DFT results

Crystal, System, Method, Remark, Energy change on moving the solute from a substitutional site in bulk Mo to the most stable segregation site [eV]
Fe at the Σ5 (310)[001] symmetric tilt grain boundary in bcc Mo, one solute atom per 0.78 nm², RPBE, the same calculation in r2SCAN missed its lab check, -0.31